Calculated properties

gaseous PhSH, name: benzenethiol by binary-encounter-Bethe (BEB) theory on G0W0 levels//ωB97X-D3(BJ) (remark: not checked against measurements) → total electron-impact ionization cross section at 70 eV 18.1 Å², total electron-impact ionization cross section at 100 eV 17.4 Å², total electron-impact ionization cross section at 200 eV 13.5 Å², total electron-impact ionization cross section at 500 eV 7.77 Å², total electron-impact ionization cross section at 1000 eV 4.68 Å²
clean hexagonal La₂O₃(0001), C atom (in C5H7O2; bonded to 3 H and C; one of 2 alike) of reacted acetylacetone (enol) (split into C5H7O2 (on La) and H (on O)), coverage 0.83 per nm² by r2SCAN on r2SCAN+rVV10 geometries (remark: other products may be lower; a little less sure, as it converged slowly) → Bader charge of C (with the core hole, counting its charge) -1.11 e, adsorbate's gain of Bader electrons with the core hole (which overstates the charge transfer) 0.13
Cu (Fm3̄m), Ir_Cu-O_i pair, 108-site supercell, 2.08 Å apart, sharing 4 host neighbours, O beside 5 Cu by r2SCAN → change in the relaxation volume on pairing 0.0 Å³, largest displacement of a host atom 0.30 Å, Bader charge of Ir -0.42 e, shortest Ir-Cu distance 2.51 Å, displacement of Ir off the lattice site 0.13 Å, Bader charge of O -1.09 e
amorphous In-Ga-Zn oxide (In:Ga:Zn = 1:1:4), O vacancy holding two H (charge +2) by r2SCAN (remark: not checked against measurements; a learned potential made the glass; with the core hole its sign may differ; some sites aren't minima in HSE06) → scatter (1σ) of the initial-state O 1s binding-energy shift (among 6 sites, each averaged over the O other than a hydroxyl's within 4 Å of the defect, relative to the same atoms without it) 0.05 eV
α-Ge, complex formed by a substitutional arsenic dopant and a substitutional arsenic dopant, in its lowest form at each charge by r2SCAN (remark: the pair may not be bound) → relaxation volume (charge +1, Fermi level at the valence band top) 8.8 Å³, relaxation volume (charge +1, Fermi level at the conduction band bottom) 16.3 Å³, slope of the formation energy with tensile biaxial strain in the (001) plane (charge +1, Fermi level at the valence band top) -51 meV/%, slope of the formation energy with tensile strain under uniaxial stress along [110] (charge +1, Fermi level at the valence band top, minimum over orientations) -54 meV/%, slope of the formation energy with tensile strain under uniaxial stress along [110] (charge +1, Fermi level at the valence band top, maximum over orientations) 3 meV/%
H interstitial in an amorphous In-Nb mixed oxide (In:Nb = 5:1 by moles of metal), charge +1, as a hydroxyl whose O is bonded to In at 2.20 Å, Nb at 2.20 Å, with the next O 1.84 Å from H by r2SCAN (remark: a learned potential made the glass; this method's wavenumbers just missed their lab check) → harmonic O-H stretch wavenumber 3479 cm-1, O-H bond length 0.978 Å, Bader charge of H 0.60 e
reaction chd* → cyclo[CH2CHCHCHCHCH]* + H* on Ir(111) precovered with 1.9 (EtCp) per nm², 1.61 nm² cell, chd: 1,3-cyclohexadiene by RPBE//rev-vdW-DF2 → activation barrier from the adsorbed reactant 0.62 eV
amorphous In-Ga-Zn oxide (In:Ga:Zn = 2:1:3), O atom (of a hydroxyl; neighbours Zn at 2.00 Å (which has 4 O), Zn at 2.04 Å (4 O), In at 2.46 Å (6 O); H at 0.995 Å; 1.0 Å from the defect) at interstitial H (charge +1; as a hydroxyl; nearest metals Zn at 2.5 Å, Zn at 2.5 Å, Zn at 2.6 Å, In at 2.7 Å and In at 3.2 Å) by HSE06 on r2SCAN geometries (remark: such values missed their lab check; a learned potential made the glass; includes a lasting rearrangement of the glass) → quadrupole coupling C_Q of ¹⁷O -4.48 MHz, field-gradient asymmetry η 0.20